Calculated properties

AlN (aluminium nitride), yttrium substituting for aluminum neighboring titanium substituting for aluminum, charge -1, spin 1, about Cs symmetry, nucleus: Ti with 5 N at 2.04 to 2.69 Å, part of the defect and with the most spin / PBEsol on HSE06 geometries (remark: transition-metal guests' couplings missed their lab check; the orbital term is left out, and may be large) / axial component of the ⁴⁷Ti hyperfine tensor, (A∥ − a_iso)/2: -4.94 MHz
monoclinic hafnium dioxide [P21/c, monoclinic], interstitial lithium neighboring titanium substituting for hafnium, charge -1, spin 1, about C1 symmetry, nucleus: Ti with 7 O at 2.09 to 2.38 Å and 1 Li at 2.31 Å, part of the defect and with the most spin / r2SCAN on HSE06 geometries (remark: transition-metal guests' couplings missed their lab check; the orbital term is left out, and may be large; in a test radical the isotropic part was over 25% off the all-electron value) / axial component of the ⁴⁷Ti hyperfine tensor, (A∥ − a_iso)/2: -3.04 MHz
β-trisilicon tetranitride [P63/m, hexagonal], titanium substituting for silicon neighboring carbon substituting for silicon, charge -1, spin 1/2, about Cs symmetry, nucleus: Ti with 5 N at 1.93 to 2.42 Å, part of the defect and with the most spin / r2SCAN on HSE06 geometries (remark: transition-metal guests' couplings missed their lab check; the orbital term is left out, and may be large; in a test radical the isotropic part was over 25% off the all-electron value) / axial component of the ⁴⁷Ti hyperfine tensor, (A∥ − a_iso)/2: -12.9 MHz
baddeleyite (zirconium oxide), titanium substituting for zirconium neighboring carbon substituting for oxygen, charge +1, spin 1/2, on the O site with 3 Zr at a mean 2.09 Å, about C1 symmetry, nucleus: Ti with 1 C at 1.97 Å and 6 O at 1.98 to 2.28 Å, part of the defect, 1.97 Å from the atom with the most spin / PBEsol on HSE06 geometries (remark: transition-metal guests' couplings missed their lab check; this charge is never the stable one; the orbital term is left out, and may be large) / axial component of the ⁴⁷Ti hyperfine tensor, (A∥ − a_iso)/2: 2.92 MHz